crystal	space group	case	method	remark	result
gas-phase reaction TaF5 + SiH4 → TaHF4 + SiH3F	-	-	PBE0-D3(BJ)	not checked against measurements	one-step barrier height in enthalpy at 298 K with respect to the free reactants 70.3 kJ/mol; ΔS_act at 298 K, 1 bar (one step, reactants at infinite separation) -134 J/(mol K)
amorphous Ga-Zn oxide (Ga:Zn = 2:1)	-	O atom (bonded to 2 Ga and 1 Zn; 3.41 Å from the defect) at an O vacancy (charge +2; the missing O was bonded to 3 Ga; nearest metals Ga at 2.2 Å, Ga at 2.2 Å, Ga at 2.8 Å, Ga at 3.3 Å and Zn at 3.4 Å)	DFT (r2SCAN)	such values missed their lab check; a learned potential made the glass; includes a lasting rearrangement of the glass	C_Q(¹⁷O) 5.83 MHz; asymmetry parameter η of the electric field gradient tensor 0.41
zincblende zinc(II) selenide	F-43m, #216	F at the Se position	DD-RSH-CAM	this method missed its lab check	transition level ε(+/-) measured from the VBM 2.39 eV; transition level ε(+/-) measured down from the CBM 0.69 eV
aluminum nitride	P6_3mc, #186	ordered Ge-for-Al substitution (1 per 8 Al sites), WZ structure, P3m1 Al7GeN8 cell, charge state q = 0, tension ∥ [0001], other σij = 0	DFT (r2SCAN)	run without spin, though a magnetic state lies lower at the highest stress	true axial stress σt under 1% tensile strain 2.62 GPa; true axial stress σt under 2.5% tensile strain 6.69 GPa; true axial stress σt under 5% tensile strain 13.6 GPa; true axial stress σt under 7.5% tensile strain 20.3 GPa; true axial stress σt under 10% tensile strain 26.2 GPa; true axial stress σt under 12.5% tensile strain 30.6 GPa
reaction TiCpNCl3* → TiCpNCl2* + Cl* on N/Ti-terminated TiN(100)	-	-	harmonic transition-state theory on rev-vdW-DF2	this method missed its lab check on barriers	log10 of the forward rate coefficient in s⁻¹ at 200 °C 8.5; log10 of the forward rate coefficient in s⁻¹ at 300 °C 9.3; log10 of the forward rate coefficient in s⁻¹ at 400 °C 9.9; 300 °C reverse rate constant per site at unit coverages, log10(k/s⁻¹) 8.0
interstitial H in amorphous In-Zn-O with an In/Zn atomic ratio of 1/1	-	avg. over sites	HSE06 (relaxed in HSE06)	a learned potential made the glass; not checked against measurements	Ea,min (single proton hop to another O, q = +1) 0.71 eV
Zn interstitial in a-TiN	-	atom relaxed after insertion at the largest voids, unweighted mean over sites	DFT (r2SCAN)	this method missed its lab check; a learned potential made the glass; single hops understate the barrier to diffusion	lowest single-hop migration barrier 1.52 eV; solution energy at the easiest hop's saddle against bulk Zn 2.89 eV
layered hexagonal phase of GaN with a scandium cation fraction of 50%, constrained to stay flat	-	εxx = εyy = +1% referred to the wurtzite phase's (0001) plane, one SQS realization, Ga24Sc24N48	DFT-PBEsol	not checked against measurements	lattice constant a 3.414 Å; c-axis length 4.632 Å